With r2SCAN+rVV10, we obtain for trigonal ordered In2Se1.5S1.5 (P3m1, No. 156) a net magnetic moment of 0.00 μB per atom.